Computed values

DFT-PBEsol gives the band of the Mo-O stretch of O bonded to Mo (one mode per cell) at the reacting site before the step O-H* + O-MoO2Cl* → (O)2MoO2* + HCl (earlier: MoO2Cl2 binds at O-H and loses Cl as HCl) on hydroxylated monoclinic HfO2(001), with 7.6 bridging OH per nm² (1.1 nm² cell) (remark: not checked against measurements) an infrared band strength per cell for out-of-plane polarisation of 72 km/mol. DFT-PBEsol gives the band of the umbrella of CH3 bonded to C (2 modes per cell) at the reacting site after the step O-HfCl3* + iPrOH → O-HfCl2(OiPr)* + HCl (earlier: HfCl4 binds at O-H and loses Cl as HCl) on α-cristobalite SiO2(101) with 4.9 single silanols per nm² (1.6 nm² cell) (remark: not checked against measurements; another conformer than in r2SCAN+rVV10; the product may have lower forms) an infrared band strength per cell for out-of-plane polarisation of 5.4 km/mol. r2SCAN+rVV10 gives the band of the Si-O stretch of O bonded to two Al and Si (mixed with the bend of OH bonded to two Al; skeletal bend at Si bonded to three C and O; one mode per cell) at the reacting site before the step O-SiMe3* + Al2Me6 → O-Al2Me5* + SiMe4 (earlier: SiMe3(NMe2) binds at O-H and loses NMe2 as HNMe2) on hydroxylated α-Al2O3(0001) surface with 15.3 bridging OH groups per nm² (cell area 1.4 nm²) (remark: not checked against measurements) an infrared band strength per cell for out-of-plane polarisation of 100 km/mol. DFT-PBEsol gives the band of the symmetric Ta-C stretch of CH bonded to two C and two Ta (mixed with the skeletal bend at CH bonded to two C and two Ta; the higher in wavenumber of 2 such; one mode per cell) at the reacting site after the step RuCp2 → Ru(C5H5)* + C5H5* on uncovered (110) face of tantalum (cell area 1.2 nm²) (remark: not checked against measurements; the product may have lower forms) an infrared band strength per cell for out-of-plane polarisation of 0.2 km/mol. rev-vdW-DF2 gives the band of the symmetric C-H stretch of CH3 bonded to Pt (3 modes per cell) at the reacting site after the step Pt(MeCp)Me3 → C9H15Pt* + H* (Pt(MeCp)Me3 dissociates at a C-H bond of the ring's methyl) on uncovered (0001) face of ruthenium (cell area 1.0 nm²) (remark: not checked against measurements; the product may have lower forms) an infrared band strength per cell for out-of-plane polarisation of 21 km/mol. DFT-PBEsol gives the band of the symmetric N-H stretch of weakly hydrogen-bonded NH2 bonded to Si (3 modes per cell) at the reacting site before the step N-H* + RuCp2 → N-Ru(C5H5)* + CpH on (0001) face of beta-Si3N4 carrying 6.0 NH2 sites and 6.0 NH sites per nm² (cell area 1.5 nm²) (remark: not checked against measurements) an infrared band strength per cell for out-of-plane polarisation of 5.7 km/mol. DFT-PBEsol gives the band of the rock of CH3 bonded to Si (the 3rd highest in wavenumber of 3 such; one mode per cell) at the reacting site after the step Si-H* + SiMe3(NMe2) → Si-SiMe3* + HNMe2 on hydrogen-terminated silicon (100)-(2×1) with one hydrogen atom at each end of every dimer (cell area 1.2 nm²) (remark: not checked against measurements; the product may have lower forms; rough, from few k-points) a per-cell infrared absorption intensity summed over x and y in the surface plane of 0.5 km/mol. r2SCAN+rVV10 gives the band of the antisymmetric deformation of CH3 bonded to Al (4 modes per cell) at the reacting site before the step O-H* + O-AlMe2* → (O)2AlMe* + CH4 (earlier: AlMe3 monomer binds at O-H and loses Me as CH4) on amorphous InGaZnO4 surface carrying 6.9 × 10¹⁴ OH/cm² (cell area 1.2 nm²) (remark: not checked against measurements; one small patch, and a learned potential made the glass; noisy force constants) an infrared band strength per cell for out-of-plane polarisation of 2.2 km/mol. DFT-PBEsol gives the band of the bend of GeH bonded to three Ge (2 modes per cell) beside the reacting site before the step AsH3(g) → AsH2* + H* (at two bonded surface atoms (bare Ge and bare Ge)) on H-terminated Ge(110) (apart from the reaction site) (cell area 1.4 nm²) (remark: not checked against measurements) an infrared band strength per cell for out-of-plane polarisation of 1.2 km/mol. DFT-PBEsol gives the band of the up-and-down vibration of H bonded to three Rh (one mode per cell) at the reacting site before the step OMe* + H* → MeOH (earlier: MeOH dissociates at a bond to H) on uncovered (111) face of rhodium (cell area 1.0 nm²) (remark: not checked against measurements) an infrared band strength per cell for out-of-plane polarisation of 0.2 km/mol. rev-vdW-DF2 gives the band of the rock of CH3 bonded to N (the 3rd highest in wavenumber of 4 such; one mode per cell) at the reacting site before the step NMe2* + H* → HNMe2 (earlier: HNMe2 dissociates at a bond to H) on uncovered (110) face of molybdenum (cell area 1.1 nm²) (remark: not checked against measurements) an infrared band strength per cell for out-of-plane polarisation of 0.0 km/mol.